Relaxed structures from a DFT study of Cu on Zn's site at the S core of the 30° Shockley partial in ZnS (F-43m)

They can include metastable forms and reference structures, such as a clean host or a free molecule. Learned potentials proposed many of the starting structures, and made any amorphous part.

The defect in the dipole's cell (CuS288Zn287, net moment 1 μB), relaxed in r2SCAN:
576
Lattice="20.4859 -18.6917 0.9476 19.2474 18.6917 -1.1336 0 0 15.2456" pbc="T T T"
Zn 12.668 9.675 -0.46
Zn 25.901 9.766 -0.521
S 12.692 12.037 -0.459
S 25.895 12.075 -0.48
S 21.553 5.835 -0.361
Zn 17.096 6.571 -0.363
Zn 23.73 6.64 -0.42
S 17.098 8.918 -0.397
S 23.713 8.958 -0.438
Zn 19.297 9.706 -0.391
S 19.315 12.043 -0.372
Zn 14.911 12.795 -0.386
Zn 21.519 12.844 -0.398
Zn 21.607 3.508 -0.276
S 21.555 15.175 -0.332
Zn 17.182 15.934 -0.298
S 24.025 -0.4 -0.073
Zn 19.609 0.389 -0.087
Zn 26.151 0.443 -0.103
Cu 13.032 0.271 -0.014
S 22.007 -3.499 0.095
Zn 17.558 -2.724 0.098
Zn 24.197 -2.739 0.117
S 15.394 -3.521 0.18
S 28.75 -3.443 0.222
S 11.022 -0.515 0.234
Zn 15.443 -5.832 0.255
Zn 28.737 -5.832 0.309
S 13.268 -6.656 0.374
Zn 11.037 -2.764 0.449
Zn 30.99 -2.78 0.542
Zn 8.855 -5.843 0.565
S 35.443 -3.547 0.63
S 8.837 -3.544 0.653
Zn 4.519 -2.707 0.752
S 31.179 -0.401 0.812
S 37.774 -0.415 0.761
Zn 35.608 0.381 0.806
S 4.594 -0.373 0.855
Zn 9.048 0.345 0.942
Zn 2.43 0.411 0.917
S 35.747 2.71 0.988
Zn 4.835 3.519 1.095
Zn 31.469 3.603 1.118
S 9.307 2.691 1.206
S 31.446 5.895 1.188
Zn 7.12 6.598 1.249
Zn 29.253 0.628 1.32
S 29.254 2.872 1.352
Zn 11.585 3.349 1.42
S 11.556 5.753 1.409
Zn 27.019 6.69 1.36
S 27.01 8.991 1.374
Zn 24.81 12.869 1.438
S 18.236 5.818 1.548
S 24.852 5.859 1.483
Zn 13.759 6.535 1.486
Zn 20.424 6.605 1.542
S 13.774 8.9 1.452
S 20.41 8.937 1.513
Zn 15.981 9.676 1.505
Zn 22.603 9.737 1.474
S 16.008 12.026 1.52
S 22.61 12.062 1.501
Zn 18.218 12.814 1.537
S 16.105 2.7 1.593
S 22.734 2.72 1.638
Zn 18.283 3.48 1.629
Zn 24.882 3.545 1.559
S 18.263 15.154 1.602
Zn 20.477 15.96 1.582
S 20.734 -0.398 1.833
S 27.324 -0.384 1.832
Zn 16.291 0.366 1.805
Zn 22.893 0.397 1.817
S 14.156 -0.433 1.858
S 23.085 -15.944 2.028
S 18.689 -3.506 2.012
S 25.357 -3.486 2.041
Zn 20.868 -2.729 1.989
Zn 18.709 -15.174 2.063
S 18.763 -12.843 2.134
S 25.374 -12.826 2.117
Zn 20.972 -12.052 2.104
S 20.986 -9.716 2.125
Zn 23.192 -8.942 2.128
S 23.185 -6.598 2.094
Zn 18.743 -5.831 2.097
Zn 25.389 -5.842 2.13
Zn 27.564 -2.753 2.09
Zn 14.272 -2.731 2.087
Zn 14.412 -12.041 2.219
S 27.62 -9.73 2.192
Zn 16.586 -8.937 2.175
S 16.557 -6.619 2.159
S 29.849 -6.609 2.232
S 14.393 -9.735 2.26
Zn 29.838 -8.984 2.282
Zn 12.164 -5.89 2.293
S 12.14 -3.608 2.302
Zn 9.969 -8.936 2.401
Zn 32.075 -5.888 2.389
S 9.953 -6.636 2.454
S 32.112 -3.522 2.451
Zn 34.354 -2.776 2.538
S 5.58 -3.506 2.645
Zn 7.794 -2.694 2.581
S 34.484 -0.426 2.701
Zn 32.355 0.426 2.74
Zn 38.883 0.392 2.675
S 1.321 -0.391 2.815
S 7.822 -0.385 2.761
Zn 5.693 0.413 2.779
Zn 34.698 3.522 2.904
S 32.482 2.735 3.007
S 5.925 2.751 3.003
Zn 8.195 3.449 3.102
Zn 30.349 6.679 3.11
S 8.216 5.817 3.163
Zn 28.116 3.641 3.27
S 28.141 5.925 3.254
Zn 10.449 6.54 3.295
S 10.454 8.917 3.253
Zn 12.667 9.672 3.35
Zn 25.9 9.766 3.29
S 25.896 12.074 3.331
S 12.759 2.661 3.395
S 14.905 5.799 3.407
S 21.551 5.834 3.45
Zn 17.102 6.575 3.447
Zn 23.728 6.638 3.391
S 17.098 8.919 3.414
S 23.712 8.957 3.374
Zn 19.298 9.706 3.42
S 12.691 12.034 3.352
S 19.314 12.043 3.439
Zn 14.91 12.794 3.425
Zn 21.517 12.843 3.413
S 19.434 2.715 3.549
S 26.006 2.747 3.47
Zn 14.946 3.446 3.478
Zn 21.604 3.507 3.534
S 21.551 15.174 3.479
Zn 17.182 15.934 3.514
S 17.437 -0.4 3.735
S 24.024 -0.4 3.739
Zn 19.598 0.387 3.72
Zn 26.15 0.442 3.709
S 10.949 -0.553 3.757
Zn 13.014 0.325 3.756
Zn 21.998 -15.166 3.938
S 22.006 -3.499 3.907
Zn 17.559 -2.724 3.91
Zn 24.197 -2.739 3.928
S 19.78 -15.964 3.962
S 22.061 -12.828 4.007
Zn 17.683 -12.052 4.047
Zn 24.279 -12.055 4.022
S 24.302 -9.707 4.037
Zn 19.881 -8.94 4.032
S 19.862 -6.609 4.005
S 26.524 -6.59 4.047
Zn 22.057 -5.837 3.993
S 15.395 -3.523 3.998
S 28.75 -3.443 4.033
S 15.479 -12.851 4.114
S 17.683 -9.727 4.076
Zn 26.518 -8.952 4.089
Zn 15.443 -5.835 4.07
Zn 28.737 -5.832 4.121
Zn 13.29 -8.961 4.178
S 13.27 -6.662 4.191
Zn 11.042 -2.751 4.228
S 11.079 -9.714 4.292
Zn 8.855 -5.84 4.376
S 35.443 -3.548 4.441
Zn 30.99 -2.78 4.354
S 8.84 -3.543 4.462
Zn 4.515 -2.708 4.564
S 31.18 -0.401 4.624
S 37.774 -0.415 4.573
Zn 35.607 0.381 4.618
S 4.577 -0.374 4.675
Zn 2.418 0.413 4.733
Zn 9.119 0.324 4.754
S 35.746 2.71 4.8
Zn 4.83 3.521 4.907
Zn 31.469 3.603 4.93
S 9.321 2.682 5.019
S 31.447 5.895 5
Zn 29.254 0.628 5.131
Zn 7.119 6.598 5.06
S 29.254 2.872 5.163
S 11.559 5.759 5.22
Zn 27.019 6.691 5.171
S 27.012 8.992 5.185
Zn 24.812 12.871 5.248
Zn 11.578 3.369 5.258
S 24.852 5.859 5.294
Zn 13.764 6.54 5.301
S 13.775 8.903 5.264
S 20.412 8.939 5.325
Zn 15.982 9.678 5.316
Zn 22.605 9.739 5.285
S 16.008 12.027 5.331
S 22.611 12.064 5.311
Zn 18.218 12.814 5.349
S 16.115 2.706 5.412
S 22.733 2.72 5.448
Zn 18.296 3.485 5.443
Zn 24.881 3.545 5.37
S 18.239 5.822 5.36
Zn 20.427 6.607 5.353
S 18.262 15.154 5.414
Zn 20.477 15.96 5.395
S 20.729 -0.397 5.641
S 27.324 -0.384 5.643
Zn 16.311 0.373 5.628
Zn 22.889 0.397 5.626
S 14.164 -0.411 5.694
S 23.081 -15.943 5.841
S 18.688 -3.504 5.824
Zn 20.867 -2.728 5.8
Zn 18.709 -15.173 5.875
S 18.763 -12.843 5.946
S 25.372 -12.824 5.93
Zn 20.971 -12.052 5.916
S 20.986 -9.716 5.937
Zn 23.192 -8.942 5.94
S 23.185 -6.598 5.906
Zn 18.743 -5.831 5.909
Zn 25.389 -5.842 5.941
S 25.357 -3.486 5.853
Zn 27.564 -2.753 5.901
Zn 14.264 -2.727 5.895
Zn 14.412 -12.041 6.032
S 27.62 -9.73 6.003
Zn 16.586 -8.936 5.988
S 16.557 -6.618 5.974
S 29.849 -6.61 6.043
S 14.393 -9.735 6.075
Zn 29.838 -8.985 6.092
Zn 12.162 -5.871 6.1
S 12.129 -3.586 6.101
Zn 9.97 -8.932 6.211
Zn 32.075 -5.888 6.2
S 9.955 -6.632 6.264
S 32.112 -3.522 6.262
Zn 34.354 -2.776 6.35
Zn 7.798 -2.692 6.386
S 5.583 -3.503 6.455
S 34.484 -0.426 6.513
Zn 38.88 0.392 6.489
S 1.317 -0.392 6.632
S 7.837 -0.382 6.556
Zn 5.706 0.413 6.58
Zn 32.355 0.426 6.552
Zn 34.698 3.523 6.716
S 32.483 2.735 6.819
S 5.928 2.751 6.811
Zn 8.199 3.447 6.911
Zn 30.349 6.681 6.921
S 8.218 5.817 6.972
Zn 28.116 3.642 7.081
S 28.142 5.927 7.066
Zn 10.448 6.544 7.109
S 10.454 8.92 7.063
Zn 25.901 9.768 7.101
S 25.897 12.076 7.142
S 12.762 2.671 7.214
S 14.908 5.804 7.221
Zn 23.73 6.64 7.203
S 17.1 8.922 7.226
S 23.713 8.959 7.185
Zn 12.668 9.674 7.162
Zn 19.3 9.708 7.232
S 12.692 12.036 7.163
Zn 14.911 12.795 7.236
Zn 21.52 12.845 7.224
S 26.006 2.748 7.281
Zn 14.952 3.453 7.298
Zn 21.608 3.508 7.346
S 21.553 5.835 7.261
Zn 17.106 6.578 7.26
S 19.316 12.045 7.251
S 21.555 15.176 7.29
Zn 17.182 15.934 7.326
S 19.439 2.716 7.363
S 24.024 -0.4 7.548
Zn 19.604 0.388 7.534
Zn 26.15 0.443 7.519
S 10.943 -0.542 7.563
S 17.442 -0.398 7.552
Zn 13 0.337 7.602
S 22.006 -3.499 7.718
Zn 17.558 -2.723 7.722
Zn 24.197 -2.738 7.739
S 19.779 -15.964 7.774
Zn 21.996 -15.165 7.75
S 22.061 -12.827 7.818
Zn 24.278 -12.053 7.834
S 24.302 -9.706 7.849
Zn 19.882 -8.94 7.844
S 19.862 -6.608 7.817
Zn 22.057 -5.837 7.805
S 15.389 -3.512 7.808
S 28.75 -3.443 7.844
S 15.479 -12.85 7.928
Zn 17.683 -12.051 7.859
S 17.683 -9.726 7.889
Zn 26.517 -8.951 7.9
S 26.524 -6.589 7.858
Zn 15.441 -5.827 7.881
Zn 28.737 -5.831 7.931
Zn 13.289 -8.952 7.989
S 13.266 -6.651 8
Zn 11.038 -2.735 8.04
S 11.08 -9.711 8.103
Zn 8.856 -5.837 8.186
Zn 30.99 -2.78 8.165
S 8.84 -3.54 8.271
S 35.443 -3.547 8.253
Zn 4.519 -2.705 8.373
S 31.179 -0.401 8.435
S 37.774 -0.414 8.388
Zn 35.608 0.381 8.431
S 4.589 -0.372 8.482
Zn 2.427 0.412 8.543
Zn 9.118 0.333 8.556
S 35.747 2.709 8.611
Zn 4.833 3.521 8.716
Zn 31.469 3.605 8.741
S 9.321 2.689 8.831
S 31.447 5.897 8.812
Zn 29.254 0.629 8.942
Zn 7.119 6.601 8.868
S 29.254 2.874 8.974
S 11.559 5.765 9.032
Zn 27.02 6.693 8.983
S 27.012 8.994 8.997
Zn 11.577 3.375 9.081
S 24.853 5.86 9.106
Zn 13.765 6.543 9.116
S 13.776 8.906 9.075
S 20.413 8.941 9.136
Zn 15.983 9.68 9.128
Zn 22.606 9.74 9.096
S 16.009 12.029 9.142
S 22.613 12.065 9.123
Zn 24.814 12.873 9.058
S 16.117 2.709 9.226
Zn 24.883 3.547 9.182
S 18.241 5.823 9.173
Zn 20.429 6.609 9.165
Zn 18.22 12.815 9.16
S 18.266 15.155 9.225
Zn 20.48 15.961 9.206
S 22.735 2.721 9.261
Zn 18.298 3.486 9.257
Zn 16.311 0.375 9.446
Zn 22.893 0.397 9.437
S 14.163 -0.404 9.525
S 20.734 -0.397 9.452
S 27.324 -0.383 9.454
S 18.686 -3.504 9.635
Zn 20.866 -2.728 9.612
S 23.083 -15.943 9.651
Zn 18.709 -15.174 9.687
S 25.373 -12.824 9.74
Zn 20.972 -12.052 9.728
S 20.987 -9.716 9.748
S 23.186 -6.598 9.717
Zn 18.742 -5.83 9.72
S 25.357 -3.486 9.664
Zn 27.565 -2.752 9.712
Zn 14.262 -2.719 9.713
S 18.764 -12.843 9.757
Zn 14.411 -12.036 9.843
S 27.62 -9.728 9.813
Zn 16.585 -8.932 9.799
Zn 23.193 -8.942 9.752
S 16.555 -6.613 9.785
Zn 25.389 -5.841 9.753
S 14.391 -9.729 9.886
Zn 29.837 -8.982 9.903
S 29.849 -6.608 9.854
Zn 12.16 -5.863 9.913
S 12.124 -3.577 9.913
Zn 9.971 -8.93 10.022
Zn 32.076 -5.887 10.012
S 9.955 -6.63 10.074
S 32.112 -3.522 10.073
Zn 34.354 -2.775 10.161
Zn 7.802 -2.692 10.196
S 5.586 -3.501 10.266
S 34.483 -0.426 10.325
Zn 38.887 0.392 10.301
S 1.326 -0.391 10.445
S 7.848 -0.379 10.365
Zn 5.712 0.415 10.389
Zn 32.355 0.427 10.363
Zn 34.698 3.523 10.526
S 32.483 2.735 10.63
S 5.929 2.753 10.621
Zn 8.197 3.46 10.719
Zn 30.35 6.684 10.733
S 8.216 5.826 10.781
Zn 28.117 3.643 10.893
S 28.142 5.928 10.877
Zn 10.448 6.551 10.921
S 10.454 8.925 10.874
Zn 25.902 9.767 10.913
S 12.76 2.676 11.027
S 14.908 5.806 11.033
Zn 23.731 6.641 11.014
S 17.101 8.923 11.037
S 23.714 8.96 10.997
Zn 12.669 9.676 10.974
Zn 19.3 9.709 11.043
S 12.692 12.038 10.975
S 25.896 12.076 10.954
Zn 14.912 12.796 11.048
Zn 21.521 12.846 11.036
S 26.008 2.748 11.093
Zn 14.951 3.453 11.113
S 21.554 5.836 11.073
Zn 17.105 6.579 11.072
S 19.317 12.046 11.062
S 21.559 15.177 11.102
Zn 17.183 15.934 11.137
S 19.441 2.718 11.176
Zn 21.61 3.51 11.158
Zn 19.61 0.39 11.344
Zn 26.151 0.444 11.331
S 17.453 -0.398 11.36
S 24.025 -0.399 11.36
S 22.007 -3.499 11.529
Zn 17.554 -2.722 11.534
S 10.965 -0.538 11.479
Zn 13.024 0.348 11.451
S 19.782 -15.964 11.586
Zn 22 -15.167 11.561
S 22.063 -12.828 11.63
Zn 24.28 -12.054 11.646
S 19.863 -6.609 11.627
Zn 22.057 -5.836 11.616
S 15.385 -3.509 11.624
Zn 24.197 -2.738 11.551
S 15.48 -12.85 11.737
Zn 17.683 -12.051 11.669
S 17.684 -9.726 11.697
S 24.303 -9.707 11.661
Zn 26.518 -8.951 11.711
Zn 19.882 -8.94 11.655
S 26.525 -6.589 11.67
Zn 15.439 -5.822 11.694
Zn 28.737 -5.831 11.743
S 28.75 -3.443 11.656
Zn 13.288 -8.944 11.801
S 13.262 -6.642 11.815
S 11.08 -9.708 11.915
Zn 11.038 -2.747 11.857
Zn 8.856 -5.841 11.997
Zn 30.99 -2.779 11.977
S 8.84 -3.544 12.081
S 35.444 -3.547 12.064
Zn 4.523 -2.704 12.185
S 31.179 -0.4 12.246
S 37.775 -0.414 12.197
Zn 35.608 0.381 12.241
S 4.606 -0.371 12.299
Zn 9.095 0.365 12.341
Zn 2.439 0.411 12.357
S 35.747 2.71 12.422
Zn 4.835 3.519 12.528
S 9.318 2.705 12.636
Zn 31.469 3.604 12.552
S 31.447 5.897 12.622
Zn 7.12 6.602 12.682
Zn 29.253 0.629 12.754
S 29.254 2.873 12.786
S 11.556 5.772 12.84
Zn 27.02 6.693 12.794
S 27.013 8.995 12.808
Zn 11.589 3.379 12.911
S 24.853 5.861 12.917
Zn 13.763 6.542 12.929
S 13.776 8.906 12.887
S 20.413 8.941 12.948
Zn 15.983 9.679 12.94
Zn 22.606 9.741 12.908
S 22.613 12.066 12.935
Zn 24.814 12.873 12.871
S 16.117 2.711 13.037
Zn 24.884 3.547 12.994
S 18.24 5.825 12.984
Zn 20.428 6.61 12.977
S 16.009 12.028 12.954
Zn 18.219 12.815 12.972
S 18.265 15.155 13.036
Zn 20.48 15.96 13.017
S 22.736 2.721 13.073
Zn 18.294 3.488 13.068
Zn 22.894 0.398 13.25
S 20.735 -0.397 13.266
S 27.324 -0.383 13.266
Zn 16.319 0.376 13.252
S 18.689 -3.505 13.444
Zn 20.867 -2.727 13.422
S 14.184 -0.387 13.361
S 23.086 -15.944 13.463
Zn 18.71 -15.174 13.498
Zn 20.972 -12.052 13.539
S 23.186 -6.598 13.528
Zn 18.744 -5.831 13.53
S 25.357 -3.486 13.475
Zn 27.564 -2.752 13.524
Zn 14.263 -2.69 13.53
S 18.764 -12.843 13.568
S 25.375 -12.826 13.552
S 20.987 -9.716 13.56
S 27.621 -9.727 13.626
Zn 16.586 -8.935 13.608
Zn 23.193 -8.942 13.563
S 16.557 -6.618 13.592
Zn 25.389 -5.842 13.564
Zn 14.412 -12.039 13.652
S 14.393 -9.733 13.693
Zn 29.838 -8.983 13.716
S 29.849 -6.608 13.666
Zn 12.16 -5.853 13.732
S 12.123 -3.563 13.743
Zn 9.972 -8.928 13.835
Zn 32.076 -5.887 13.824
S 9.956 -6.627 13.888
S 32.112 -3.521 13.885
Zn 34.355 -2.775 13.972
Zn 7.805 -2.704 14.008
S 5.587 -3.5 14.079
S 34.484 -0.426 14.135
Zn 38.885 0.392 14.11
S 7.883 -0.386 14.179
Zn 5.733 0.41 14.212
Zn 32.355 0.426 14.174
S 1.323 -0.392 14.25
Zn 34.698 3.523 14.337
S 5.932 2.749 14.434
S 32.483 2.735 14.441
Zn 8.198 3.459 14.531
Zn 30.349 6.681 14.544
S 8.218 5.825 14.595
Zn 28.116 3.642 14.704
S 28.142 5.926 14.688
Zn 10.452 6.546 14.734
S 10.454 8.922 14.687
S 12.738 2.626 14.816
S 14.903 5.792 14.842
S 26.007 2.748 14.904
Zn 14.902 3.426 14.91
S 19.439 2.716 14.986
S 17.453 -0.401 15.175
S 19.782 -15.964 15.397
Zn 22 -15.167 15.372
S 22.062 -12.828 15.441
S 19.863 -6.609 15.438
Zn 22.057 -5.837 15.427
S 15.479 -12.851 15.547
Zn 17.683 -12.052 15.481
Zn 24.28 -12.054 15.457
S 17.683 -9.727 15.509
S 24.302 -9.707 15.472
Zn 26.518 -8.952 15.524
Zn 19.882 -8.94 15.466
S 26.524 -6.589 15.481
Zn 13.29 -8.956 15.608
S 11.08 -9.712 15.726
